Simulation summary

LDA run on GaAl3Sb3As (space group Pmm2) finished: calculated bandgap = 0.6 eV
r2SCAN run on Ba3Ti2O7 (space group Fmm2), at 2.5 GPa finished: calculated bandgap = 2.6 eV
HSE06 run on AgSn (space group P2/m) finished: calculated bandgap = 0.0 eV
optB86b-vdW run on PbCdTe₂ (space group P3m1, No. 156) finished: calculated bandgap = 0.5 eV
r2SCAN run on CuAgZnGeS₄ (space group I-4, No. 82), under +2.25% shear between [110] and [001] finished: calculated bandgap = 0.7 eV
mBEEF run on BaCu2S2 (space group P-3m1) finished: calculated bandgap = 1.5 eV; vs experiment: BaCu2S2 (α, Pnma): band gap 2.3 eV
RS-DDH run on CsKPtH₂ (space group R3m, No. 160) finished: calculated bandgap = 4.1 eV
LDA run on HgCdSTe (space group R3m) finished: calculated bandgap = 0.0 eV
HSE06 run on LaBiAl₂O₆ (space group Imm2, No. 44), under uniaxial strain of +3% in the [100] direction finished: calculated bandgap = 4.8 eV
GW (G0W0 from PBEsol) run on InO (space group I4/mmm) finished: calculated bandgap = 1.4 eV
HSE06 run on Y4Cu2LiAgC2 (space group I4/mmm) finished: calculated bandgap = 0.0 eV
HSE06 run on CoBi2O6 (space group P-31m) (remark: doubtful) finished: calculated bandgap = 1.0 eV
PBEsol+DMFT run on cobalt monoboride (CoB) (space group Pnma, No. 62), +1.6% biaxial (001) strain at constant perpendicular cell length finished: calculated bandgap = 0.0 eV; vs experiment: unstrained CoB (Pnma): band gap 0 eV (a metal, no gap)
LMBJ run on AlB₃N₄ (space group P-43m, No. 215), under uniaxial strain of -1.5% in the [110] direction finished: calculated bandgap = 5.0 eV
TPSSh run on gallium antimonide (GaSb) (space group Cmc2₁, No. 36) finished: calculated bandgap = 0.6 eV; vs experiment: GaSb (phase not stated): band gap 0.7 eV (300 K, bulk)
LDA run on Ca2Os2Ge2C (space group C2/m), +1.2% shear strain between [010] and [001] finished: calculated bandgap = 0.0 eV
HSE06 run on MoPt (space group Pmma, No. 51), under +1.2% shear between [010] and [001] finished: calculated bandgap = 0.0 eV
HSE12 run on LaInSiGe (space group P3m1, No. 156) finished: calculated bandgap = 0.0 eV
revM06 run on SrSc2O4 (space group Fd-3m), on the lattice of CaSc2O4 finished: calculated bandgap = 7.4 eV
r²SCAN+rVV10 run on Ti4Ni4In2SbP (space group I-4) finished: calculated bandgap = 0.5 eV
PBEsol run on TaBiO5 (space group P4/n) finished: calculated bandgap = 0.5 eV
DD-RSH-CAM+SOC run on Cs₂Ag₂HfSe₄ (space group C222, No. 21) finished: calculated bandgap = 3.4 eV
DD-r²SCANH+SOC run on ordered Hg₀.₂₅Cd₀.₇₅Se (space group P-43m, No. 215), cell parameters taken from HgZn₃Se₄ finished: calculated bandgap = 1.5 eV
r²SCAN-L run on Ge2PtSe6 (space group C2/m) finished: calculated bandgap = 0.5 eV
rev-vdW-DF2 run on BaRh2Ga (space group R-3m) finished: calculated bandgap = 0.0 eV
HSEsol run on Pb2Zn2Se3Te (space group Cm) finished: calculated bandgap = 1.2 eV
HSE06 run on InGa₂Al₂As₅ (space group I-4m2, No. 119) finished: calculated bandgap = 1.5 eV
LDA run on WSiC2 (space group Pmc21) finished: calculated bandgap = 0.0 eV
r2SCAN run on B2NP (space group P-4m2), at 8 GPa finished: calculated bandgap = 0.6 eV
M06-SX run on CaBr2 (space group Fm-3m) finished: calculated bandgap = 5.2 eV
r2SCAN run on Cd₂Zn₄Se₄STe (space group P1, No. 1) finished: calculated bandgap = 1.6 eV
PBEsol run on Cu2SnTe3 (space group Imm2) finished: calculated bandgap = 0.0 eV